Computed values

crystal & symmetry & system & method & remark & result \\
\hline
hcp titanium & - & - & LDA & - & density of states N(E) averaged over approximately EF ± 0.2 eV 1.139 states/eV per atom; ⟨vF⟩ 2.695 10⁵ m/s \\
Ga5PtU & P4/mmm, no. 123 & - & HSE06 & not the ground state & density of states N(E) averaged over approximately EF ± 0.2 eV 0.284 states/eV per atom; spin polarization near EF -7.35 % \\
N2NbTiZr2 & Amm2, no. 38 & - & mBEEF & - & density of states N(E) averaged over approximately EF ± 0.2 eV 0.441 states/eV per atom \\
AsSc6Sn2 & P-62m, no. 189 & - & HSEsol & - & density of states N(E) averaged over approximately EF ± 0.2 eV 0.643 states/eV per atom \\
Ir7Ni2 & P-31m, no. 162 & - & v2-sregTM & - & density of states N(E) averaged over approximately EF ± 0.2 eV 1.240 states/eV per atom \\
manganese tetraboride & Immm, no. 71 & +2.4% equibiaxial strain in (100), other strain components zero & r2SCAN & - & density of states N(E) averaged over approximately EF ± 0.2 eV 0.103 states/eV per atom; spin polarization near EF -17.82 %; maximum spin magnetic moment on a single atom 0.747 Bohr magnetons; total energy per atom referenced to zero strain 20.33 meV/atom; average in-plane stress (tensile positive) 17.97 GPa \\
Al5As2NSb2 & Cm, no. 8 & pressurized to 0.5 GPa & MS-B86bl & - & density of states N(E) averaged over approximately EF ± 0.2 eV 0.070 states/eV per atom \\
AlFeSn & I4mm, no. 107 & +2.25% equibiaxial strain in (001), other strain components zero & PBEsol & - & density of states N(E) averaged over approximately EF ± 0.2 eV 0.197 states/eV per atom; ⟨vF⟩ 5.910 10⁵ m/s; spin polarization near EF 92.45 %; maximum spin magnetic moment on a single atom 1.213 Bohr magnetons; magnetocrystalline anisotropy K per atom (K > 0 for an easy axis) 0.028 meV/atom; MCA energy density (+ easy axis, − easy plane) 0.282 MJ/m³ \\
CN3Ti4 & Cmmm, no. 65 & - & revTPSS & - & density of states N(E) averaged over approximately EF ± 0.2 eV 0.364 states/eV per atom \\
BaPt2Si & P6_3/mmc, no. 194 & - & HSE06 & - & density of states N(E) averaged over approximately EF ± 0.2 eV 0.441 states/eV per atom \\
HfZrSnTe6 & P3m1 & -0.8% biaxial strain in the (11-20) plane & rev-vdW-DF2 & - & density of states N(E) averaged over approximately EF ± 0.2 eV 0.353 states/eV per atom; total energy per atom referenced to zero strain 0.739 meV/atom; average in-plane stress (tensile positive) -0.472 GPa \\
CrNi3 & Pmmm, no. 47 & - & PBEsol & - & density of states N(E) averaged over approximately EF ± 0.2 eV 1.309 states/eV per atom; ⟨vF⟩ 2.425 10⁵ m/s; spin polarization near EF 7.08 %; GH 116.3 GPa; VRH-averaged elastic modulus E 301.2 GPa; maximum spin magnetic moment on a single atom 0.300 Bohr magnetons \\